Computed values

Compound	Space group	Theory	Remark	Excess enthalpy over a mechanical mixture of P4/mmm Pd₂NiSn and P4/mmm Pd₂AgSn [meV/atom]
Pd₆Ni₂AgSn₃	#12	DFT (r2SCAN)	doubtful: it includes the strain energy of another functional's geometry	6.162
Pd₆NiAg₂Sn₃	#12	DFT (r2SCAN)	doubtful: it includes the strain energy of another functional's geometry	10.64